DFT results

With PET-OMat-S (machine-learned potential), we obtain for Mn2Al5Cd7 [C2] (remark: doubtful: the cell and its end members may not have kept one structure) a ΔE$_{mix}$ vs. Cmcm MnAl$_{6}$ and Cmcm MnCd$_{6}$ of 128.7 meV/atom.